Simulation summary

α-alumina, fluorine-fluorine pair (F_{O}–F_{O}), net charge 0 e by DFT (r2SCAN) (remark: such values missed their lab check, which had only other elements) => initial-state E_B(defective) − E_B(pristine) for Al 2p, averaged over 2 atoms 1.6 Å from the defect center -0.93 eV, initial-state E_B(defective) − E_B(pristine) for Al 2p, averaged over 2 atoms 2.3 Å from the defect center 0.39 eV, initial-state E_B(defective) − E_B(pristine) for Al 2p, averaged over 2 atoms 3.2 Å from the defect center 0.08 eV, initial-state shift in Al 2p core-electron binding energy (ΔCEBE) from its perfect-crystal value, for a single atom 3.7 Å from the defect center -0.18 eV